Calculated properties

Task: estimate the PBE result for a thin film exposing the (0001) face of silica (SiO2) (thickness ≈ 7 Å, S substituted for the outermost O).
Answer: theoretical min. direct gap 2.937 eV